DFT results

We ran DFT-r2SCAN on LuBiSc2(BO3)4 [P1] and found that its modulus of elasticity in shear is 51 GPa and its elastic modulus is 135 GPa.
When Ti6MnCu4Cd2 [I4/mmm] is calculated with DFT-r2SCAN, the modulus of elasticity in shear is 61 GPa and the elastic modulus is 158 GPa.
When CoBO₃ [R3̄c] is calculated with r2SCAN+U, the modulus of elasticity in shear is 162 GPa and the elastic modulus is 397 GPa.
When K₂₇NaLi₄Si₃₂ [R3] is calculated with DFT-r2SCAN, the modulus of elasticity in shear is 10 GPa and the elastic modulus is 25 GPa.
We ran DFT-r2SCAN on Fe6CoAu2 [P4/nmm] and found that its modulus of elasticity in shear is 47 GPa and its elastic modulus is 129 GPa.
When ThTeSe [P6̄2m] is calculated with r2SCAN+rVV10, the modulus of elasticity in shear is 39 GPa and the elastic modulus is 101 GPa.
We ran DFT-r2SCAN on Y₇MoSi₈O₂₈ [P1] and found that its modulus of elasticity in shear is 63 GPa and its elastic modulus is 160 GPa.
We ran DFT-r2SCAN on Ba₂SF₂ [P3̄m1] and found that its modulus of elasticity in shear is 25 GPa and its elastic modulus is 64 GPa.
We ran DFT-r2SCAN on Mn₂AlSiAs₄ [I4̄] and found that its modulus of elasticity in shear is 18 GPa and its elastic modulus is 50 GPa.
We ran r2SCAN+rVV10 on CsSc₁₃In₁₂Hf₅Se₃₆ [P2/m] and found that its modulus of elasticity in shear is 15 GPa and its elastic modulus is 37 GPa.
We ran DFT-r2SCAN on CuGa₂PN₄ [Pmn2₁] and found that its modulus of elasticity in shear is 106 GPa and its elastic modulus is 272 GPa.
When Rb₂GeS₃ [C2/m] is calculated with r2SCAN+rVV10, the modulus of elasticity in shear is 7 GPa and the elastic modulus is 19 GPa.
When Zr₃As₃Te [I4̄3m] is calculated with DFT-r2SCAN, the modulus of elasticity in shear is 51 GPa and the elastic modulus is 127 GPa.
We ran r2SCAN+rVV10 on Teflon [Pnma] and found that its modulus of elasticity in shear is 17 GPa and its elastic modulus is 42 GPa.
When GeMoO₂(PO₄) [P2₁/c] is calculated with r2SCAN+U+rVV10, the modulus of elasticity in shear is 50 GPa and the elastic modulus is 126 GPa.
We ran r2SCAN+U+rVV10 on CaMo₃F₂₀ [P1̄] and found that its modulus of elasticity in shear is 8 GPa and its elastic modulus is 20 GPa.